Simulation summary

We ran HSE06 on Mg4SiGeO8 (F-43m) (remark: doubtful: it includes the strain energy of another functional's geometry) and found that its mixing energy relative to Mg2SiO4 and Mg2GeO4 in the Fd-3m structure is 4.417 meV per atom.